Computed values

When Y<sub>2</sub>Rh<sub>2</sub>Si(11-1) surface (C2/c, no. 15) is calculated with r²SCAN, the work function is 3.28 eV. When CrB-type HfAl(112) surface is calculated with r²SCAN, the work function is 4.01 eV.